First-principles data

According to HSE, BiPd$_{6}$Ca (No. 65) (Cmmm order) has a density of states N(E) averaged over approximately E$_{F}$ ± 0.4 eV of 0.267 states/eV per atom.
At the r²SCAN+D3(BJ) level, ReNb$_{2}$ZrS$_{8}$ (No. 156) (+2.25% shear strain between [1-100] and [11-20]) shows a density of states N(E) averaged over approximately E$_{F}$ ± 0.4 eV of 0.553 states/eV per atom, an E$_{strain}$ of 0.849 meV per atom and a shear stress of 0.767 GPa.
According to GGA-PBEsol, TaFeB2 (Pnma) has a density of states N(E) averaged over approximately E$_{F}$ ± 0.4 eV of 0.559 states/eV per atom.
At the rev-vdW-DF2 level, Zr2Se3Te (C2/m) (+1.5% uniaxial strain along [010], other dimensions held) shows a density of states N(E) averaged over approximately E$_{F}$ ± 0.4 eV of 0.219 states/eV per atom, an E$_{strain}$ of 1.361 meV per atom and an applied uniaxial stress (σ > 0 for tension) of 1.226 GPa.
According to rev-vdW-DF2, W$_{3}$NbS$_{5}$Te$_{3}$ (No. 156) (-1.5% biaxial strain in the (0001) plane) has a density of states N(E) averaged over approximately E$_{F}$ ± 0.4 eV of 0.336 states/eV per atom, an E$_{strain}$ of 6.101 meV per atom and an average in-plane stress (tensile positive) of -2.828 GPa.
According to GGA-PBEsol, ordered Ir$_{3}$Sn$_{0.5}$Ge$_{0.5}$ (No. 121) has a density of states N(E) averaged over approximately E$_{F}$ ± 0.4 eV of 0.690 states/eV per atom.
According to LDA, NbWAl6 (Cmmm) has a density of states N(E) averaged over approximately E$_{F}$ ± 0.4 eV of 0.357 states/eV per atom.
At the TASK level, HfGa2-type Al$_{2}$Ti shows a density of states N(E) averaged over approximately E$_{F}$ ± 0.4 eV of 0.384 states/eV per atom.